Calculated properties

an extra W atom at an in-layer interstitial site of free-standing ML 2H-WS2 at 4% tensile biaxial strain was studied in r²SCAN+rVV10, where its favored charge state with the Fermi energy at the gap centre equals 0.00 e.
Within HSE06, free-standing 1T-HfSe2 monolayer with S at the Se site is found to have a favored charge state with the Fermi energy at the gap centre of 0.00 e and an exclusively stable charge state of 0.00 e.
Within HSE06, N_ad on free-standing ML InSe is found to have a favored charge state with the Fermi energy at the gap centre of 0.00 e, a q_max (stable charge states) of 1 e and a lowest accessible stable charge state q of -1 e.
Within rev-vdW-DF2, S_P in free-standing monolayer phosphorene is found to have a favored charge state with the Fermi energy at the gap centre of 0.00 e.
Within HSE06, free-standing 1T-HfS2 monolayer with Ta at the Hf site is found to have a favored charge state with the Fermi energy at the gap centre of 1 e, a q_max (stable charge states) of 1 e and a lowest accessible stable charge state q of -1 e.
Janus 2H WSSe monolayer (no substrate) with substitutional O_Se was studied in dielectric-dependent range-separated hybrid r²SCAN, where its favored charge state with the Fermi energy at the gap centre equals 0.00 e and its exclusively stable charge state equals 0.00 e.
Within rev-vdW-DF2, Co substitutional at the Mo site of freestanding single-layer 2H-MoS2 is found to have a favored charge state with the Fermi energy at the gap centre of 0.00 e.
Within dielectric-dependent range-separated hybrid r²SCAN, Al on Mo's site in free-standing monolayer 2H-MoTe2 is found to have a favored charge state with the Fermi energy at the gap centre of 0.00 e, a q_max (stable charge states) of 1 e and a lowest accessible stable charge state q of -2 e.
Within dielectric-dependent range-separated hybrid r²SCAN, O on Se's site beside O on Se's site across the layer in free-standing monolayer 2H-WSe2 is found to have a favored charge state with the Fermi energy at the gap centre of 0.00 e and an exclusively stable charge state of 0.00 e.
Within rev-vdW-DF2, free-standing single layer of 1T-PtSe2 with one adsorbed fluorine atom is found to have a favored charge state with the Fermi energy at the gap centre of 0.00 e.
an adsorbed S adatom on a free-standing single puckered layer of SnS was studied in dielectric-dependent range-separated hybrid r²SCAN, where its favored charge state with the Fermi energy at the gap centre equals 0.00 e, its q_max (stable charge states) equals 2 e and its lowest accessible stable charge state q equals -2 e.
Cr_B in free-standing monolayer h-BN was studied in dielectric-dependent range-separated hybrid r²SCAN, where its favored charge state with the Fermi energy at the gap centre equals 0.00 e, its q_max (stable charge states) equals 1 e and its lowest accessible stable charge state q equals -1 e.
Within rev-vdW-DF2, Al_ad on free-standing ML GaSe is found to have a favored charge state with the Fermi energy at the gap centre of 1 e.
Within r²SCAN+rVV10, a vacancy of Mo in free-standing monolayer MoSSe (Janus 2H) is found to have a favored charge state with the Fermi energy at the gap centre of 0.00 e.
monolayer penta-PdSe2 (free-standing) containing Pt_Pd was studied in dielectric-dependent range-separated hybrid r²SCAN, where its favored charge state with the Fermi energy at the gap centre equals 0.00 e and its exclusively stable charge state equals 0.00 e.
Within rev-vdW-DF2, free-standing 1T-PtS2 monolayer with Te at the S site is found to have a favored charge state with the Fermi energy at the gap centre of 0.00 e.